First-principles data

1. Si dangling bond (backed by two O and one Si) with added Br near the interface of SiO2 on Si0.75Ge0.25(110) strained to Si, at a depth of 1.4 Å in amorphous SiO2 from interface 1: r2SCAN (remark: one site in one model; the site was built around H, so may be tight; a lower structure may be missing; not checked against measurements) E_pass (vs. Br2 molecules, E_F at Si0.75Ge0.25 midgap, exothermic if negative) -2.19 eV, energy of passivation by HBr with release of 1/2 H2 (exothermic if negative), Fermi level at mid-gap of Si0.75Ge0.25 -1.65 eV
2. near-interface Si dangling bond (three Si–O back bonds) in polar-face 4H-SiC/SiO2 after Br addition, 4.6 Å from interface 1 on the amorphous SiO2 side, Si-face (0001) 4H-SiC/SiO2 interface: r2SCAN (remark: one site in one model; the site was built around H, so may be tight; a lower structure may be missing; not checked against measurements) reaction energy ΔE for passivation with Br2 molecules as the atom reservoir (ΔE < 0 if exothermic, E_F at midgap in 4H-SiC) -2.62 eV, ΔE_r of passivation by HBr releasing 1/2 H2 (ΔE_r < 0 exothermic), E_F = midgap of 4H-SiC -2.09 eV